Simulation summary

Crystal; Case; Theory; Remark; Result
gas-phase protolytic ligand exchange between MoCl4 and HN(CH3)2 forming Mo(N(CH3)2)Cl3 and HCl; -; CCSD(T)//ωB97X-D3(BJ); the same calculation in ωB97M-V missed its lab check on transition metals' reaction enthalpies; enthalpy of reaction at 298 K -1.2 kJ mol⁻¹
dissociative electron ionisation of an isolated MoOCl(OH) molecule into MoO(OH)⁺, atomic chlorine and 2 outgoing electrons; -; CCSD(T)//ωB97X-D3(BJ); "not checked against measurements; some of this molecule's thresholds have a large triples correction"; 0 K thermochemical threshold energy 12.27 eV
Si0.5Ge0.5(100)-(2×1), with one H on each dimer atom; etch step (*GeH)(*Si)2SiF + HF(g) → (*Si)2SiF2 + *GeH2 (HF breaking the Si-Ge dimer bond), at the Si that starts bonded to F at 1.62, Si at 2.35, Si at 2.36 and Ge at 2.46 Å, whose 2.46 Å bond breaks, 1.22 nm² cell; RPBE//r2SCAN+rVV10; "not checked against measurements; one random arrangement of the alloy"; "adsorption energy ΔE_ads of the unreacted species (more negative = more strongly bound) -0.05 eV; reaction energy from separated reactants to product -0.94 eV"
aluminium nitride; In-vacancy pair (In_Al–V_Al), in the energetically most favorable arrangement on its migration route; PBEsol; "a rival form or path lies close; not checked against measurements"; "minimum eigenvalue of the elastic dipole tensor P(q = -3), electron chemical potential at the VBM (positive for a defect that expands the host) -7.5 eV; elastic dipole tensor, middle principal component, q = -3, EF at VBM, positive if the defect expands the lattice 31.5 eV; largest eigenvalue of the defect force-dipole tensor at charge -3, with the Fermi level at the valence band edge (positive when the defect expands the lattice) 31.6 eV"